Y4CN (space group Imma) by r2SCAN meta-GGA => absorption cross section per unit volume of a small sphere in water from 400 to 700 nm 22 μm²/μm³, absorption cross section per unit volume of a small sphere in water from 700 to 1350 nm 10 μm²/μm³
Cs₃Zn(NO₃)I₄ (space group #62) by r2SCAN+rVV10 => magnitude of the N quadrupole coupling constant 0.079 MHz, highest ν_NQR(N) 0.062 MHz